Simulation summary

We ran ωB97M-V/SMD//B3LYP-D4 on the third intermediate in the aqueous cleavage of the Si-O bond of SiF3-OSi(OH)3 (a cluster model of SiO2) by water (helped by acetic acid) (3 further explicit waters, etchant at 1 mol/L, associative path; at this point: adduct) and found that its Si-O Wiberg bond order (bond to the leaving group) is 0.34, its intrinsic atomic orbital charge on the central Si is 1.97 e and its intrinsic atomic orbital charge on the leaving O is -0.85 e. We ran ωB97M-V/SMD//B3LYP-D4 on transition state 1 in the aqueous-phase Si–O scission of the SiO2 model cluster Si(OH)2F-OSi(OH)3 by HF (4 further explicit waters, etchant at 1 mol/L, associative path; at this point: Si-F forms) and found that its Si-O Wiberg bond order (bond to the leaving group) is 0.71, its intrinsic atomic orbital charge on the central Si is 1.98 e, its intrinsic atomic orbital charge on the leaving O is -1.02 e and its Si-F Wiberg bond order (forming bond) is 0.20.